Calculated properties

A substitutional aluminum impurity at the indium site (next to 10 Au and 2 Ni) in intermetallic Ni₅Au₇AgIn₃ (Amm2, No. 38) (1 of 6 replaced) was studied in GGA-PBEsol, where its lattice constant a equals 9.018 Å, its lattice constant b equals 5.602 Å, its lattice constant c equals 9.764 Å, its mean distance from the doped site to its 12 nearest neighbours equals 2.797 Å and its change in volume per atom equals -1.262 %. A nanosheet of InSbTe₃ (R3m, No. 160) (1 layer thick) was studied in DFT-LDA (remark: doubtful), where its ionization potential equals 4.87 eV.